| formula | system | method | remark | average static dielectric constant | εs along a | εb(0) | static dielectric constant along c |
|---|---|---|---|---|---|---|---|
| rutile TiO2 with 1 Al for Ti and 1 Sb for Ti in 8 formula units | lowest arrangement found, stress-free, space group Imm2, the ideal rutile cell's axes a ≤ b, single domain at 0 K and fixed strain | LDA | the same calculation in r2SCAN+rVV10 missed its lab check; functionals disagree on whether it's polar; undoped rutile TiO2 comes out much too soft | 101 | 101 | 101 | 101 |